Calculated properties

formula & symmetry & functional & volume per atom [Å³ per atom] \\
\hline
PrPt & Pnma, #62 & revTPSS & 23.9 \\